Simulation summary

Compound	System	Functional	Remark	Result
vacuum-separated Hf0.5Zr0.5O2 (001) slab containing 6 cation planes and constructed from the non-centrosymmetric orthorhombic structure (space group Pca2_1)	slab with 2 H2O taken up per side in a 26 Å² cell, c as the polar axis, Hf planes alternating with Zr planes, positive/negative faces defined as cut	HSE06 on r2SCAN+rVV10 geometries	not checked against measurements; the film left that phase as it relaxed, and what it became depends on the search; sensitive to the arrangement of H; the k-mesh can miss a band edge	ionization energy (IE) of the surface toward which the polarization points 5.73 eV; ionization potential (IP) of the negative polar face 6.18 eV; electron affinity of the positive polar surface 0.64 eV; EA (negative polar face) 1.08 eV
vacuum-separated ZrO2 (001) slab containing 6 cation planes and constructed from the non-centrosymmetric orthorhombic structure (space group Pca2_1)	c polar, 53 Å² 1×2 cell, 2 × (OH⁻ on the P+ surface, H⁺ on the P− surface), 2 Sm replacing Zr in the outermost cation layer at P+, 1 oxygen vacancy per cell	one-shot HSE06 on r2SCAN+rVV10 orbitals and geometries	not checked against measurements; includes a lasting rearrangement of the host; sensitive to the arrangement of H; the k-mesh can miss a band edge; 4f levels left out	ionization energy (IE) of the surface toward which the polarization points 7.05 eV; ionization potential (IP) of the negative polar face 6.34 eV; electron affinity of the positive polar surface 2.01 eV; EA (negative polar face) 1.30 eV; calculated E_gap (counting any surface states) 5.0 eV
vacuum-separated ZrO2 (001) slab containing 6 cation planes and constructed from the non-centrosymmetric orthorhombic structure (space group Pca2_1)	c-axis polar slab, 1×2 periodicity, 2 × (OH⁻ on the positive, H⁺ on the negative face), 1 Nb_Zr and 1 N_O per 53 Å² cell, dopants in the film's middle layers	one-shot HSE06 on r2SCAN+rVV10 orbitals and geometries	not checked against measurements; sensitive to the arrangement of H; the k-mesh can miss a band edge	ionization energy (IE) of the surface toward which the polarization points 7.05 eV; ionization potential (IP) of the negative polar face 6.15 eV; electron affinity of the positive polar surface 2.48 eV; EA (negative polar face) 1.58 eV; calculated E_gap (counting any surface states) 4.6 eV
m-ZrO2 (001) slab in vacuum (P21/c, 6 cation layers)	2 Y_Zr and 1 V_O in a bare 2×1 cell of 54 Å², dopants in the first subsurface cation layer	one-shot HSE06 on r2SCAN+rVV10 orbitals and geometries	not checked against measurements; includes a lasting rearrangement of the host; the k-mesh can miss a band edge	E_vac − E_VBM at the surface closest to the dopants 8.29 eV; IP (far surface) 8.86 eV; E_vac − E_CBM at the surface near the dopants 2.89 eV; far-side electron affinity 3.47 eV; calculated E_gap (counting any surface states) 5.4 eV
unsupported 10-cation-layer HfO2 (112) slab cleaved from the tetragonal P42/nmc phase	hkl relative to a 3.6 Å × 3.6 Å × 5.2 Å cell, unpassivated	r2SCAN+rVV10	the same calculation in HSE06 missed its lab check; it may have no barrier to the lower form; only metastable; the k-mesh can miss a band edge	ionization energy (IE) from the bulk VBM to the mean vacuum level of the two faces 7.32 eV
a free-standing (110) film of 12 cation layers cut from anatase (I41/amd) TiO2	with 1 HF taken up on each face per 25 Å² cell	one-shot HSE06 on r2SCAN+rVV10 orbitals and geometries	this method missed its lab check; sensitive to the arrangement of H; the k-mesh can miss a band edge	ionization energy (IE) from the bulk VBM to the mean vacuum level of the two faces 9.91 eV